| Crystal | System | Functional | Remark | Polarisation switching barrier [meV per 4-atom cell] |
|---|---|---|---|---|
| an SnS-type monolayer of Si2SeTe (Si and Se above, Si and Te below) | uniform polarization reversal at fixed lattice | LDA | not checked against measurements; rough, as the gap is nearly or fully closed; the gap closes away from the polar form, so it's sensitive to the k-mesh | 40.35 |
| an SnS-type monolayer of SnSiSSe (Si and Se above, Sn and S below) | uniform polarization reversal at fixed lattice | HSE06 on r2SCAN+rVV10 geometries | not checked against measurements; not at this method's own saddle | 545.77 |